First-principles data

## ReSeTe(001) surface [F-43m], slab thickness = 15.3 Å
r2SCAN meta-GGA results
surface energy: 0.56 J/m2

## NbTeI<sub>3</sub> [P2/c], 2D form, 1L
DFT-LDA results
electron affinity: 4.68 eV

## Cr<sub>3</sub>N [P312], Vac<sub>Cr</sub><sup>×</sup> defect, 24-atom simulation cell
r2SCAN meta-GGA results
density of states within about 0.4 eV of the Fermi level: 0.921 states/eV per atom

## ordered GaP<sub>0.5</sub>Sb<sub>0.5</sub>(110) surface [I-42d], slab thickness = 12.3 Å
HSE06 hybrid DFT results
calculated smallest direct gap: 1.817 eV

## MgLaNO [Pmc21]
HSE06 hybrid DFT results
lattice constant a: 3.974 Å
lattice constant b: 6.061 Å
lattice constant c: 5.434 Å

## CoNiSi<sub>4</sub>(100) surface [Pmmn], slab thickness = 5.6 Å
SevenNet-l3i5 (machine-learned potential) results
surface energy: 1.45 J/m2

## AgSnBi [F-43m], Sn<sub>Ag</sub><sup>×</sup> defect, 24-atom simulation cell
r2SCAN meta-GGA results
density of states within about 0.4 eV of the Fermi level: 0.345 states/eV per atom

## PtAu3Pd2Cu6 [I4mm]
PET-OMat-S (machine-learned potential) results
transverse speed of sound in a polycrystal: 1.785 km/s
elastic Debye temperature: 247.2 K